crystal  symmetry  system  functional  remark  result
bixbyite In$_2$O$_3$  Ia$\bar{3}$  Mo$_\text{In}$, In site surrounded by 6 O atoms averaging 2.19 Å away, m$_{tot}$(q = +2) = 1 μB, m$_{tot}$(q = +1) = 2 μB, q = +2 not in its ground-state configuration  r2SCAN meta-GGA  such energies were too low in their lab check  vertical optical ionization energy, electron to the conduction band, initial charge state +1 0.86 eV
β-Ga2O3  C2/m  As on O's site, on the O site with 3 Ga neighbours at a mean 1.91 Å, net spin 0 μB at charge +1 and 1 μB at charge 0, in a metastable form at charge +1  r2SCAN meta-GGA  a lower electronic state was found; one charge is never the lowest (negative U); such energies were too low in their lab check  vertical optical ionization energy, electron to the conduction band, initial charge state 0 2.55 eV
monoclinic HfO$_2$  -  Sr$_\text{Hf}$, total magnetic moment 1 μB for q = +1 and 0 μB for q = 0, metastable configuration at q = 0  HSE06 hybrid DFT  the host also self-traps holes; such energies were too low in their lab check  vertical optical ionization energy, hole to the valence band, initial charge state +1 2.18 eV
alpha-GaN  -  Ru$_\text{Ga}$, total magnetic moment 1 μB for q = 0 and 2 μB for q = -1, metastable configuration at q = -1  r2SCAN meta-GGA  one charge would lose its carrier to a band; such energies were too low in their lab check  vertical optical ionization energy, electron to the conduction band, initial charge state -1 0.35 eV; vertical PL energy, valence band hole captured by the defect at q = -1 2.02 eV